Calculated properties

| formula | space group | case | theory | result | experiment |
|---|---|---|---|---|---|
| V3RuOs2Be2 | C2 | - | DFT-r2SCAN | V/N 12 Å^3/atom | - |
| As2SeS | Pc | - | rev-vdW-DF2 | theoretical density 4.22 g/cm3 | - |
| Mn2I3Br | P3m1 | - | r²SCAN+rVV10 | formation energy from the elements -0.9 eV atom⁻¹ | - |
| Li2Sc | P6/mmm | - | DFT-PBE | V/N 21 Å^3/atom | - |
| ZrCuAl | Imma | - | DFT-PBEsol | theoretical density 6.34 g/cm3; total density of states (TDOS) at EF 0.93 per eV per atom | - |
| Sr2ScOsO6 | P4/mmm | - | DFT-r2SCAN | theoretical density 6.54 g/cm3; E_coh 5.95 eV atom⁻¹ | - |
| SrAg4Sb2 | R-3m | - | DFT-r2SCAN | shear modulus G 13 GPa; Young's modulus of elasticity 36 GPa | - |
| RbNa2BO3 | Pmmn | gap: G0W0, wavelength: 589, thickness: 500 | G0W0 from r²SCAN | one-shot GW gap Eg to which the spectrum is adjusted 6.48 eV | - |
| Cs5Co2O7 | P-1 | - | r²SCAN+U | theoretical density 4.57 g/cm3; formation energy ΔEcp relative to the most competing phases 52 meV/atom | - |
| Cs2AgCuCl5 | P4/mmm | - | DFT-r2SCAN | highest magnetic moment on any atom 0.49 μ_B; volume magnetization μ0M 0.00 T; Fermi-level spin polarization magnitude 0.0 %; ferromagnetic stabilization energy relative to the lowest competing magnetic order -11.9 meV per magnetic atom | - |
| NaMn2FeO6 | Cm | - | DFT-PBE | V/N 11 Å^3/atom | - |
| LuNiGa2 | Cmcm | - | DFT-r2SCAN | formation energy from the elements -0.7 eV atom⁻¹ | - |
| Cs2KCd3P3 | P-62m | - | DFT-r2SCAN | theoretical density 4.31 g/cm3; formation energy ΔEcp relative to the most competing phases 26 meV/atom; E_coh 2.18 eV atom⁻¹ | - |
| alpha-silver antimony disulfide | C2/c | - | DFT-HSE06 | calculated minimum direct band gap 2.28 eV | band gap = 1.7 eV (miargyrite) |
| TlSbO3 | I213 | - | r²SCAN+rVV10 | theoretical density 7.94 g/cm3; formation energy ΔEcp relative to the most competing phases 102 meV/atom; E_coh 4.07 eV atom⁻¹ | - |
| Rb2AgBiCl6 | Fm-3m | - | r²SCAN+rVV10 | formation energy from the elements -1.6 eV atom⁻¹ | - |
| cubic perovskite barium lithium fluoride | - | - | DFT-r2SCAN | optical dielectric constant calculated with r2SCAN 2.52 | - |
| CsH2PO4 | P21 | - | DFT-HSE06 | calculated minimum direct band gap 7.16 eV | - |
| alpha-eucryptite (LiAlSiO4) | R3 | - | DD-RSH-CAM | calculated band-gap energy 9.9 eV | - |
| Ni2VAl | Fm-3m | - | DFT-r2SCAN | theoretical density 6.83 g/cm3; formation energy ΔEcp relative to the most competing phases 40 meV/atom; E_coh 4.79 eV atom⁻¹; total density of states (TDOS) at EF 0.76 per eV per atom | - |
| Ni(OH)2 (nickelous hydroxide) | Pmn21 | - | DFT-r2SCAN | theoretical density 4.17 g/cm3; E_coh 4.06 eV atom⁻¹ | Ni(OH)2 (β, P-3m1): density = 3850 kg/m³ |
| CoF4 (cobalt(IV) fluoride) | P21/c | - | DFT-r2SCAN | calculated minimum direct band gap 1.02 eV | - |
| MgMnFeF6 | P-421m | - | r²SCAN+U | net magnetic moment μ 0.0 Bohr magnetons per atom | - |
| MnNi2Zn | Fm-3m | - | DFT-r2SCAN | theoretical density 8.30 g/cm3; E_coh 3.78 eV atom⁻¹; total density of states (TDOS) at EF 0.253 per eV per atom | - |